We ran hybrid DFT (HSE06) on MgHg3O4 [Cmmm] and found that its calculated VBM–CBM gap is 0.00 eV.
We ran hybrid DFT (HSE06) on SrLaZnIn [F-43m] (on the lattice of CaLaZnIn) and found that its calculated VBM–CBM gap is 0.00 eV.